crystal; space group; system; functional; lowest Γ-point phonon frequency excluding acoustic modes (imaginary reported as negative) [cm⁻¹]
AlCu2BS4; No. 82; biaxially strained by -0.8% in the (001) plane; DFT-r2SCAN; 92.78
NbAlO4; No. 30; +0.8% uniaxial strain parallel to [100]; DFT-r2SCAN; 148.8
C11b Cr2Al; I4/mmm; +0.8% biaxial strain in the (110) plane; MACE-MPA-0 (machine-learned potential); 169.3
CrSi; No. 198; -; HSE12s; -206.2